| compound | symmetry | system | method | strain-induced change in total energy [meV/atom] | average in-plane stress (tensile positive) [GPa] |
|---|---|---|---|---|---|
| Pb5SSe2Te2 | R3m | +2.4% biaxial strain parallel to (0001), zero out-of-plane strain | GFN1-xTB (tight binding) | 18.14 | 4.225 |